[r2SCAN+rVV10] Si(100)-p(2×2), bare, with buckled dimers, reaction AlCl3 → AlCl2* + Cl* (dissociative adsorption), A_cell = 1.18 nm² (remark: the saddle may be that of another motion): Al-Si distance at the transition state (a bond that the reaction forms) = 2.41 Å, Cl-Si distance at the transition state (a bond that the reaction forms) = 2.09 Å, Al-Cl distance at the transition state (a bond that the reaction breaks) = 4.25 Å